Computed values

HSE06-D3(BJ)//r2SCAN+rVV10 predicts that the reaction O-H* + Si2Cl6 + NMe3 → O-Si(SiCl3)Cl2* + NMe3·HCl (first ligand exchange; SiCl3 = trichlorosilyl) on α-cristobalite SiO2(101) surface with 4.9 single silanol groups/nm² (calculated in a cell of 1.63 square nanometers) has a computed thin-slab band gap including surface states before the reaction of 7.75 eV, a vacuum-referenced highest occupied level of the unreacted slab of -9.20 eV and a slab LUMO energy relative to vacuum before the reaction step of -1.44 eV.
ωB97X-D3(BJ) gives the gas-phase protonolysis TS for HfCl4 + CH3CH(CH3)OH → Hf(CH3CH(CH3)O)Cl3 + HCl (reaction path with spin multiplicity 1) an interatomic distance R(H-Cl) of the incipient bond of 1.40 Å and a Mayer bond order of the incipient H···Cl bond of 0.71.